First-principles data

r²SCAN+U+rVV10 gives CrGdCl6 (C2) an energy above hull of 52 meV/atom and a density of 3.35 g/cm³. r²SCAN shifted to the HSE06 gap predicts that In3TlS5 (C2/m) has a calculated onset above band gap of 0.26 eV, an onset of direct absorption at 10 per μm of 3.19 eV, a direct absorption at 589 nm of 0.00 per μm and an efficiency of an ideal solar cell 0.5 μm thick by direct absorption of 6.9 %. r²SCAN gives PdNi2Cr (P4/mmm) a states at the Fermi level of 0.92 per eV per atom. r²SCAN predicts that Ag2LuErO4 (P-3m1) has a nearest neighbours (Ag–O) of 2.06 Å, a nearest neighbours (Lu–O) of 2.23 Å and a nearest neighbours (Er–O) of 2.24 Å. r²SCAN gives IrRhY2B2N2 (P-4m2) an electrons per atom (filled shells, Y 4d) of 1.6, a band centre from the Fermi level (filled shells, Y 4d) of -3.85 eV, an electrons per atom (filled shells, Rh 4d) of 8.2, a band centre from the Fermi level (filled shells, Rh 4d) of -3.24 eV, an electrons per atom (filled shells, Ir 5d) of 7.9 and a band centre from the Fermi level (filled shells, Ir 5d) of -3.47 eV. r²SCAN with spin–orbit coupling predicts that C4H14F5InN2 (Ibam) has a valence spin splitting of 0.00 meV, a valence spin splitting coefficient α of 0.00 eV Å, a conduction spin splitting of 0.00 meV and a conduction spin splitting coefficient α of 0.00 eV Å. r²SCAN gives Cu4MnDyP3 (Pnma) a net moment without 4f moments of 0.00 μB per formula unit. r²SCAN+rVV10 gives oxammite ((NH4)2C2O4·H2O) a distance to the next valence band of 0.00 eV. r²SCAN predicts that Ir5Ru2Cr (Fmm2) has a net magnetic moment of 0.00 μB/atom. r²SCAN gives Zn2PtTi5 (I4/mmm) a plasma frequency of 3.34 eV, a rms Fermi velocity of 2.80 ×10⁵ m/s, a resistivity times mean free path of 13.7 ×10⁻¹⁶ Ω m², a lowest plasma frequency of 1.29 eV, a highest plasma frequency of 3.99 eV and a resistivity times mean free path along best axis of 9.76 ×10⁻¹⁶ Ω m². r²SCAN predicts that AuSc4GeC (Cmcm) has a mean interband ε2 from 800 to 2500 nm of 19. r²SCAN predicts that PdY3Si2 (Pnma) has a field gradient Vzz (Pd) of 19.1 ×10²¹ V/m², a field gradient's asymmetry (Pd) of 0.20, a quadrupole coupling size (Pd) of 306 MHz and a highest NQR line (Pd) of 90.9 MHz.